We ran DFT (PBEsol) on a periodic (001) heterostructure of alternating B1-phase MgO and CaO layers (period of 3 + 1 cation planes, relaxed to zero stress) (remark: not checked against measurements) and found that its energy relative to 0.75 rock-salt MgO + 0.25 rock-salt CaO is 198.4 meV per formula unit.